## Ni0.25Ca0.75Nb2O6 [Pbcn, no. 60], random alloy
r2SCAN+U results
ΔH_f: -3.07 eV per atom

## Ca2AuN [Cmcm, no. 63]
r2SCAN results
ΔH_f: -0.92 eV per atom

## Bi1.5As0.5S3 [Pnma, no. 62], random alloy
r2SCAN+rVV10 results
ΔH_f: -0.37 eV per atom

## SbAs3Se6 [P2_1/m, no. 11]
r2SCAN+rVV10 results
ΔH_f: -0.15 eV per atom

## Ti3Se4 [P6_3/m, no. 176]
r2SCAN results
ΔH_f: -1.37 eV per atom

## Cu3Sb0.125As0.875S4 [I-42m, no. 121], random alloy
r2SCAN results
ΔH_f: -0.29 eV per atom

## Sr2InTaO6 [C2/m]
r2SCAN results
ΔH_f: -2.97 eV per atom

## Ti0.733Zr0.267C [Fm-3m], random alloy
r2SCAN results
ΔH_f: -0.92 eV per atom

## ZrGeO4 [I41/a]
r2SCAN results
ΔH_f: -2.80 eV per atom

## Fe0.75Sn0.25Pt3 [Pm-3m, no. 221], random alloy
r2SCAN results
ΔH_f: -0.31 eV per atom

## LaHo3S6 [P21/m]
r2SCAN results
ΔH_f: -2.46 eV per atom

## AgCdAlTe3 [Cm, no. 8]
r2SCAN+rVV10 results
ΔH_f: -0.42 eV per atom

## Gd0.5Bi1.5Sn2O7 [Fd-3m, no. 227], random alloy
r2SCAN results
remark: The cell didn't keep the structure that is given, since the atoms of one kind of site moved 0.29 Å together, so its values are those of a distorted form
ΔH_f: -1.92 eV per atom

## Pb0.933Ru0.067Te [Fm-3m], random alloy
r2SCAN+rVV10 results
ΔH_f: -0.40 eV per atom

## NiRhF6 [R-3, no. 148]
r2SCAN+U results
ΔH_f: -1.95 eV per atom

## K2NiF4-type Ca2GeO4
r2SCAN results
ΔH_f: -2.70 eV per atom